amorphous oxide with a metal composition of In:Ga:Zn = 3:1:1, In atom (neighbours O at 2.08, 2.12, 2.14, 2.15 and 2.22 Å; nearest metal Zn at 3.27 Å; 2.44 Å from the defect) at an O vacancy (charge +2; the missing O was bonded to 3 In; nearest metals In at 2.4 Å, In at 2.5 Å, In at 3.0 Å, Zn at 3.1 Å and In at 3.2 Å) by r²SCAN ΔSCF (remark: not checked against measurements; a learned potential made the glass; without the cell's charged background, about 0.2 eV higher per unit of positive charge) => In 3d binding energy relative to the average for indium in the defect-free film 0.34 eV
hydroxyl-covered wurtzite-type ZnO(0001) bearing 5.6 bridge-bonded OH groups per square nanometer, Cl atom (bonded to Zn of the surface) of the adsorbed product of the step O-SnCl3* + H2O → O-SnCl2(OH)* + HCl (earlier: SnCl4 binds at O-H and loses Cl as HCl), adsorbate coverage of 0.92 per nm² by r²SCAN ΔSCF on r²SCAN+rVV10 geometries (remark: not checked against measurements; the slab has an unscreened polarization field; the product may have lower forms) => Cl 2p3/2 binding energy shift relative to Cl bonded to Sn in gas-phase SnCl4 -4.81 eV, initial-state contribution to the Cl 2p3/2 core-level shift relative to Cl bonded to Sn in gas-phase SnCl4 -3.43 eV, final-state contribution to the Cl 2p3/2 core-level shift relative to Cl bonded to Sn in gas-phase SnCl4 -1.38 eV